Crystal; Symmetry; Case; Functional; Remark; Result
MgRh3B; #38; neutral Mg vacancy, 30 atoms per supercell, pure elements as reference; MS-PBEl; doubtful: it includes the strain energy of another functional's geometry; formation enthalpy 2.44 eV
Mg2Zn2Al(100); #127; thickness t = 6.6 Å; HSEsol; doubtful; electronic density of states near the Fermi level (within about 0.2 eV) 0.349 states/eV per atom
zinc-blende ZnS; #216; substitutional Re impurity at the Zn site, 25% Re-doped; WC; doubtful: the moment doesn't fit the electron count, so bands are partly filled on this k-mesh; "total magnetization of the cell 0.757 μB; maximum atom-resolved spin moment 0.384 μB"
beta1-Cu3Al; #225; substitutional Cr impurity at the Cu site (next to 4 Al and 4 Cu), 1 in every 24 substituted; DFT (r2SCAN); -; "electronic density of states near the Fermi level (within about 0.4 eV) 0.283 states/eV per atom; spin polarization P close to the Fermi level -6.50 %; maximum atom-resolved spin moment 3.403 μB"
Ni8In2Bi; #123; -; r²SCAN+rVV10; -; electronic density of states near the Fermi level (within about 0.4 eV) 0.889 states/eV per atom
AgGaP2S6; #5; two-dimensional crystal, number of layers: 2; HSE06+D3; -; theoretical energy band gap 2.34 eV
Mg2CuGaS4; #121; substitutional P impurity at the S site, 1 in every 16 substituted; HISS; -; "theoretical largest energy gap near the Fermi level 1.695 eV; theoretical energy of the lowest unoccupied state relative to the highest occupied state 1.286 eV; total magnetization of the cell 1 μB; maximum atom-resolved spin moment 0.286 μB"
RbEuS2(11-20); #166; thickness t = 8.3 Å; hybrid DFT (HSE06); -; E_vac − E_VBM 4.93 eV
V2MnNi3Ga2; Pn-3m; -; BEEF-vdW; -; theoretical energy band gap 0.00 eV
SrNiSi2(10-10); #166; thickness t = 4.5 Å; MACE-MPA-0 (machine-learned potential); -; γ_surf 1.03 J m⁻²
Ta3NbMn2(101); #123; thickness t = 11.7 Å; DFT (LDA); -; electronic density of states near the Fermi level (within about 0.2 eV) 0.982 states/eV per atom
Pt5Pd2Zn; #139; -; optPBE-vdW; -; electronic density of states near the Fermi level (within about 0.4 eV) 1.048 states/eV per atom